Computed values

LDA run on beta-quartz silicon dioxide (remark: doubtful: it includes the strain energy of another functional's geometry) finished: E − E(P213) = -2.74 meV/atom
PET-OMat-S (machine-learned potential) run on ruthenium monosilicide in Fm-3m finished: E − E(P213) = 655.8 meV/atom
rSCAN run on CoSi in F-43m (remark: doubtful: it includes the strain energy of another functional's geometry) finished: E − E(P213) = 989.4 meV/atom
SevenNet-l3i5 (machine-learned potential) run on nickel monosilicide in P6_3/mmc finished: E − E(P213) = 23.02 meV/atom